BaZnH4 (Pnma), (001) surface by r2SCAN -> surface energy 0.3 J/m2
Mg7Nb2O6N3 (P-3m1) by r2SCAN -> shear modulus 132 GPa, Young's modulus 318 GPa
triclinic sodium oxalate (Na₂C₂O₄) (P1̄) by r2SCAN+rVV10 -> density 2.38 g/cm³, cohesive energy 5.30 eV/atom
tetragonal Ag₃Zn₈GaAl₄Te₁₆ (P4̄m2) by HSEsol -> net moment 0.0 μB/atom
NiAs-type barium oxide, compare: structure by LDA -> volume in LDA 19.22 Å³ per atom, formation energy in LDA -2.842 eV per atom; vs experiment: BaO (Fm-3m): formation enthalpy = -133 kcal/mol (291 K)
tetragonal Ru₂AlGe₂ (ruthenium aluminum germanide) (I4/mmm), (112) face by r2SCAN -> surface energy 0.9 J/m2
monoclinic silver trifluoride (AgF₃) (C2/c) by r2SCAN -> shear modulus 12 GPa, Young's modulus 30 GPa
rhombohedral InNb₄Te₄Se₄ (R3m) by r2SCAN+rVV10 (remark: the magnetic order is undecided) -> net moment 0.1 μB/atom